With ωB97M-V without VV10//ωB97X-D3(BJ), we obtain for gaseous PH2I (name: iodophosphine) a net dipole moment of 1.26 D.
With ωB97M-V without VV10//ωB97X-D3(BJ), we obtain for gaseous SnF4(OH2) (name: aquatetrafluorotin) a net dipole moment of 5.06 D.
With ωB97X-D3(BJ), we obtain for gaseous Hf(NHSiH2NHSiH2OCH3)(MeCp)2(CH3) a net dipole moment of 2.44 D.
Calculations on gaseous Sn(OiPr)4 with PBE0-D3(BJ) yield a permanent electric dipole moment of 0.01 D, an energy of the highest-lying occupied molecular orbital of -7.60 eV, a calculated energy difference between the LUMO and the HOMO of 6.78 eV, a zero-point energy (ZPE) of 1030.3 kJ mol⁻¹, a molar entropy under standard conditions of pressure, 298 K of 669 J/(mol K) and a harmonic ν̃ of the most intense IR band of 1163 1/cm.